Computed values

alpha-quartz GeO2 (P3121), Rh on Ge's site by r²SCAN with HSE06 band edges (remark: such peaks were too low in GaN) → emission peak if radiative (electron capture at charge +1) 1.86 eV